Simulation summary

Task: estimate the PBE+U result for orthorhombic V3YSrO7 (Cmm2).
Answer: magnetization M 0.0 Bohr magnetons per atom

Q: What does DFT-PBE give for hexagonal ZnSe (P63mc)?
A: The harmonic average of the effective mass of holes over crystal directions is 0.233 m0.
Measurements on ZnSe (zincblende, F-43m) find a hole mass of 0.6 m_e.

Task: estimate the DFT-PBEsol result for trigonal Al3P2As (P3m1).
Answer: lowest ω_opt(Γ) (< 0 if imaginary) 75.03 cm-1, average electronic part of the relative permittivity 8.703, orientationally averaged refractive index in the long-wavelength limit 2.950 and refractive index difference ne − no -0.001

Task: estimate the DFT (LDA) result for orthorhombic PtCo2Mn (Pmm2).
Answer: density of electronic states g(E) within roughly 0.2 eV on either side of the Fermi level 1.560 states/eV per atom, mean Fermi speed 1.845 10⁵ m/s, electron spin polarization in an energy window around EF 11.20 % and largest atomic spin magnetic moment 2.858 Bohr magnetons